Calculated properties

| Compound | Symmetry | System | Method | Remark | Result |
|---|---|---|---|---|---|
| antipolar orthorhombic Pbca ZrO2 | - | pinned to the (001) surface mesh of the polar phase at +2% biaxial strain, own lowest-energy film orientation | r²SCAN+rVV10 | not checked against measurements | theoretical band gap 4.25 eV |
| amorphous In-Ga-Zn-O (In:Ga:Zn = 1:1:2) | - | In atom (bonded to 5 O at 2.07 to 2.19 Å), quenched, defect-free, sample ID 3 | LAK on r²SCAN geometries | such values missed their lab check, which had only other elements; a learned potential made the glass | quadrupole coupling C_Q of ¹¹⁵In 262 MHz |
| rutile (titanium(IV) oxide) | - | substitutional Mg on the Ti site (Mg_Ti), charge -1, spin 1/2, about Cs symmetry, nucleus: Mg with 6 O at 2.03 to 2.08 Å, part of the defect, 2.08 Å from the atom with the most spin | DD-PBE0 on HSE06 geometries | this charge is never the stable one | quadrupole coupling eQVzz/h of ²⁵Mg 2.50 MHz; net spin on the atom (in its Voronoi cell) -0.003 electrons |
| KPb2 | P63/mmc | r2SCAN structure | PBEsol + Boltzmann transport with a constant mean free path | the same calculation in r2SCAN missed its lab check | apparent carrier density from the size of the mean Hall coefficient at 295 K 5.00 ×10²² cm⁻³; Hall mobility at 295 K per nm of mean free path 0.558 cm²/(V s) |